Crystal & Symmetry & Case & Functional & Remark & Result \\
\hline
Ti4NiAu & P4/mmm & - & r²SCAN & - & magnitude of the Au quadrupole coupling constant 230 MHz; highest Au NQR frequency 115 MHz \\
Sr$_{5}$Au$_{2}$ & C2/c & 197Au nuclear gamma resonance (NGR) spectrum & r²SCAN & - & nuclear quadrupole splitting of Au -1.21 mm/s; gold electric field gradient (V$_{zz}$) -10.1 ×10²¹ V/m²; (V$_{xx}$ − V$_{yy}$)/V$_{zz}$ at the Au site 0.90 \\
CsMnCl$_{3}$·2H$_{2}$O & Pcca & - & r²SCAN + spin-orbit coupling & - & orbital magnetic moment of manganese with spins along the b axis 0.004 μ_B; local orbital moment on Mn for spin quantisation along the c axis 0.004 μ_B \\
HfTi$_{2}$Ga & Cmcm & - & r²SCAN & The state that began with all its spins parallel has moments of quite other sizes, and lies 14 meV per spin above this order in r2SCAN, which is far less than in the model. So its spins don't follow the model, and none of these values can be relied on & Curie-Weiss temperature θ$_{CW}$ -37 K \\
BiIn3S6 & P21/m & holes & r²SCAN + spin-orbit coupling & - & thermopower at room temperature for a doping level of 1e+21 cm⁻³ 49 μV/K \\
SrAu$_{2}$Ge & Cmcm & - & r²SCAN & - & gold electric field gradient (V$_{zz}$) -18.9 ×10²¹ V/m²; (V$_{xx}$ − V$_{yy}$)/V$_{zz}$ at the Au site 0.16 \\
CaSb4Te7 & P-3m1 & electrons & HSE06 + spin-orbit coupling & - & thermopower at 600 K for a doping level of 1e+18 cm⁻³ -104 μV/K \\
AgH3C5O3S & P-1 & at 300 K & r²SCAN & - & lattice thermal conductivity κ$_{L}$ in the a direction 0.65 W m-1 K-1; κ$_{ph}$ ∥ b 0.89 W m-1 K-1 \\